Calculated properties

Co2Cu5 (R-3m), (11-20) slab, 5.0 Å slab | DFT-r2SCAN | net magnetization 0.56 Bohr magnetons per atom
CrIr3Ru2 (Amm2) | MACE-MPA-0 (machine-learned potential) | transverse wave speed cT in a polycrystalline solid 3.473 km/s | θD from the mean sound velocity 478.7 K
Cu5RuTi6 (Cm) | DFT-PBEsol | mean density of states in a window of roughly ±0.4 eV centred on EF 0.783 states/eV per atom
AgCu (P4/mmm), (110) surface, 4.1 Å film | vdW-DF-C09 (remark: doubtful) | mean density of states in a window of roughly ±0.2 eV centred on EF 0.240 states/eV per atom